amorphous In<sub>3</sub>GaZn<sub>2</sub>O<sub>8</sub> with an amorphous HfO<sub>2</sub> overlayer, N on O's site with added H (charge +5; spin moment 1 μB; 1.8 Å into the amorphous In3GaZn2O8 from the interface; nearest its centre are O at 1.7 Å, H at 1.8 Å and N at 1.8 Å) in a stack; PBEsol on HSE06 geometries (remark: atoms' shifts narrowly missed their lab check; one small model of the interface; includes a wider rearrangement of the stack; atoms move off their sites); initial-state shift in the 4f binding energy of one hafnium atom caused by the defect centered 2.6 Å away 0.67 eV; initial-state shift in the 1s binding energy of one oxygen atom caused by the defect centered 3.1 Å away 2.57 eV; defect-induced initial-state O 1s binding-energy shift for one atom 3.2 Å from the defect center (lower-valued of 2 site types at that distance) 0.99 eV; defect-induced initial-state O 1s binding-energy shift for one atom 3.2 Å from the defect center (higher-valued of 2 site types at that distance) 1.11 eV; initial-state shift in the 2p binding energy of one gallium atom caused by the defect centered 3.5 Å away 0.96 eV; initial-state shift in the 3d binding energy of one indium atom caused by the defect centered 3.6 Å away 0.98 eV
amorphous In<sub>2</sub>O<sub>3</sub> with an amorphous HfO<sub>2</sub> overlayer, O vacancy with 2 N in place of 2 O beside it (charge +2; 0.6 Å into the amorphous In2O3 from the interface; nearest its centre are Hf at 1.5 Å, N at 1.9 Å and N at 1.9 Å) in a stack; PBEsol on HSE06 geometries (remark: atoms' shifts narrowly missed their lab check; one small model of the interface; includes a wider rearrangement of the stack); initial-state shift in the 4f binding energy of one hafnium atom caused by the defect centered 1.5 Å away 0.03 eV; defect-induced initial-state O 1s binding-energy shift for one atom 2.3 Å from the defect center (lower-valued of 2 site types at that distance) -0.03 eV; defect-induced initial-state O 1s binding-energy shift for one atom 2.3 Å from the defect center (higher-valued of 2 site types at that distance) 0.09 eV; initial-state shift in the 3d binding energy of one indium atom caused by the defect centered 2.4 Å away 0.59 eV; initial-state shift in the 3d binding energy of one indium atom caused by the defect centered 2.6 Å away 0.75 eV; defect-induced initial-state O 1s binding-energy shift for one atom 2.7 Å from the defect center (lower-valued of 2 site types at that distance) 1.19 eV